Simulation summary

formula & space group & system & method & remark & ΔEf [eV] \\
\hline
YTi2Rh2 & I4/mmm & neutral V_Rh defect, 25-atom simulation cell, with respect to the elemental phases & DFT (r2SCAN) & - & 3.65 \\
Cs4Cu2SbBi & Amm2 & neutral V_Cs defect (16-fold site), 32-atom simulation cell, with respect to the elemental phases & DFT (r2SCAN) & - & 1.37 \\
SnGe6Si & Cm & neutral Ge vacancy (site 10 of 12), 48-atom cell, from the pure elements & DFT (r2SCAN) & doubtful & 1.10 \\
CaThI6 & R-3 & neutral Ca-on-Th antisite, 32-atom cell, from the pure elements & DFT (PBEsol) & - & 2.96 \\
Ba6In2O & P2_1/c & neutral V_O defect, 36-atom simulation cell, with respect to the elemental phases & DFT-LDA & doubtful: it includes the strain energy of another functional's geometry & 5.88 \\
Sn8Ge2S9Se & P1 & neutral V_Sn defect (site 5 of 8), 40-atom simulation cell, with respect to the elemental phases & DFT (PBEsol) & - & 0.80 \\
TaMo7 & P4/mmm & neutral Mo_Ta defect, supercell size: 32 atoms, chemical potential limit: Ta-rich & BEEF-vdW & doubtful: it includes the strain energy of another functional's geometry & 0.54 \\
yttrium niobate & P2/c & neutral Nb_i defect, 24-atom simulation cell, with respect to the elemental phases & MACE-MPA-0 (machine-learned potential) & - & 3.18 \\